Computed values

The point defect Cs_Ba in BaH2Sn2O4 [P2_1/m, No. 11] (site fraction 1/4) was studied in DFT-HSE06, where its calculated largest spacing between adjacent energy levels near the Fermi level equals 2.502 eV and its calculated energy gap between occupied and unoccupied states equals 0.000 eV. When KLiS (P4/nmm) is measured, a = 4.318, c = 6.962 Å (anti-PbFCl). KLiS [P4/nmm, No. 129] was studied in DFT-HSE06, where its length of lattice vector a equals 4.307 Å, its cell length c equals 6.968 Å, its density equals 2.007 g/cm^3, its mean nearest-neighbour distance equals 2.743 Å and its shortest interatomic distance d_min equals 2.517 Å. The (001) face of Cs2PaF7 [C2/c, No. 15] (3.5 Å thick) was studied in DFT-r2SCAN, where its calculated lowest direct bandgap equals 4.825 eV. Within AM05, the point defect Ge_As in Cd3AsI3 [Pm, No. 6] (site fraction 1/4) (remark: doubtful) is found to have a net spin magnetic moment per cell of 0.332 μB and a largest atomic spin magnetic moment of 0.106 μB. The point defect Sb_Si in zircon (ZrSiO4) (site fraction 1/6) was studied in WC (remark: doubtful), where its net spin magnetic moment per cell equals 0.373 μB and its largest atomic spin magnetic moment equals 0.102 μB. Within DFT-HSE06, the (101) surface of Y8Ti [I4/mmm] (8.8 Å film) (remark: doubtful: it includes the strain energy of another functional's geometry) is found to have a surface formation energy of 0.97 J m⁻². Within DFT-PBEsol, ordered CsK0.5Rb0.5As3 [Fmm2, No. 42] (remark: doubtful: the cell and its end members may not have kept one structure) is found to have an E_mix (ref. CsRbAs3 and CsKAs3, both Fmmm) of 1.427 meV/atom. The point defect H_O in dilithium oxide [Fm-3m, No. 225] (site fraction 1/16) was studied in DFT-r2SCAN, where its length of lattice vector a equals 4.606 Å and its mean dopant-site bond length (CN = 8) equals 2.105 Å. Within SevenNet-l3i5 (machine-learned potential), Zr2Ni2GaSb [I-42d] is found to have an enthalpy of formation of -0.68 eV per atom. Within DFT-r2SCAN, the (100) face of TiAgAl2 [I-4m2, No. 119] (7.8 Å thick) is found to have a mean nearest-neighbour distance of 2.726 Å, a distance between the top and bottom atomic planes of the slab of 5.888 Å and a shortest interatomic distance d_min of 2.688 Å. Within DFT-HSE06, the (100) face of Co2Ni3Al2 [C2/m, No. 12] (11.2 Å thick) (remark: doubtful: the cells may be in different spin or electronic states, so their differences needn't come from the stated change) is found to have a largest atomic spin magnetic moment of 2.112 μB. A sheet of AlB2N3 [P63/mcm] (5 layers) was studied in N12, where its IP equals 5.06 eV.